With PBEsol, we obtain for a neutral vacancy on the rhodium sublattice in Al₃Rh₂Ni in No. 164 (supercell of 36 atoms) a density of electronic states g(E) within roughly 0.4 eV on either side of the Fermi level of 0.469 states/eV per atom.